crystal & case & functional & remark & net spin moment of the cell [μB] & largest spin moment on one atom [μB] \\
\hline
tavorite LiFeSO$_{4}$F & neutral v$_{\mathrm{Fe}}$ (site 1 of 2), 32-atom cell & WC & doubtful: the moment doesn't fit the electron count, so bands are partly filled on this k-mesh & 4.911 & 3.935 \\